First-principles data

According to DFT (PBEsol), RuNi5Sn2 [I4/mmm] (remark: without LO-TO splitting) has a highest zone-center phonon frequency of 286 cm⁻¹.

At the Stillinger-Weber (force field) level, Zn₆S₃Se₂Te [P3m1] ((0001) biaxial strain, ε = -0.75%) (remark: without LO-TO splitting) shows a highest zone-center phonon frequency of 452 cm⁻¹.

According to hybrid DFT (HSE06), ordered Ba₁.₅Sr₀.₅ZnPSb [Pm] (remark: without LO-TO splitting) has a highest zone-center phonon frequency of 346 cm⁻¹.

At the hybrid DFT (HSE06) level, Al₃PdZr₂ [R-3m] (ε_[1-100] = -1.5%, uniaxial) (remark: without LO-TO splitting) shows a highest zone-center phonon frequency of 463 cm⁻¹.

At the r²SCAN+D3(BJ) level, Ti3S2Se4 [P3m1] (-1% biaxial strain in the (0001) plane) (remark: without LO-TO splitting) shows a highest zone-center phonon frequency of 375 cm⁻¹.

At the PET-MAD-S 1.6 (machine-learned potential) level, ordered ZnS₀.₂₅Se₀.₅Te₀.₂₅ [Pmm2] (+2.4% [100]/[010] shear strain) (remark: without LO-TO splitting) shows a highest zone-center phonon frequency of 290 cm⁻¹.

At the PET-OMat-S (machine-learned potential) level, K2AlO2F [P-3m1] (on the lattice of K2RhO2F) (remark: without LO-TO splitting) shows a highest zone-center phonon frequency of 562 cm⁻¹.

At the PET-OMat-S (machine-learned potential) level, Sn₂AsS [R-3m] (ε_[11-20] = -1.2%, uniaxial) (remark: without LO-TO splitting) shows a highest zone-center phonon frequency of 158 cm⁻¹.

At the hybrid DFT (HSE06) level, half-Heusler IrTiSb [F-43m] (at 2 GPa) (remark: without LO-TO splitting) shows a highest zone-center phonon frequency of 240 cm⁻¹.

At the PET-OMAD-S (machine-learned potential) level, W₃FeV₄ [Im-3m] (+3.6% [110]/[001] shear strain) (remark: without LO-TO splitting) shows a highest zone-center phonon frequency of 315 cm⁻¹.

At the DFT (PBEsol) level, CrW₄ [I4/m] (remark: without LO-TO splitting) shows a highest zone-center phonon frequency of 271 cm⁻¹.

According to PET-OMAD-S (machine-learned potential), In₇P₆Sb [R3m] (+4.5% [1-100]/[11-20] shear strain) (remark: without LO-TO splitting) has a highest zone-center phonon frequency of 325 cm⁻¹.

At the PET-OMat-S (machine-learned potential) level, Bi₂N [I4₁/amd] (remark: without LO-TO splitting) shows a highest zone-center phonon frequency of 189 cm⁻¹.

According to SevenNet-0 (machine-learned potential), InB₃P₃Sb [P3m1] (remark: without LO-TO splitting) has a highest zone-center phonon frequency of 607 cm⁻¹.

According to DFT (r2SCAN), PdMnO2 [R-3m] (remark: without LO-TO splitting) has a highest zone-center phonon frequency of 581 cm⁻¹.

According to DFT (r2SCAN), GdCsO₂ [P6₃/mmc] (remark: without LO-TO splitting) has a highest zone-center phonon frequency of 460 cm⁻¹.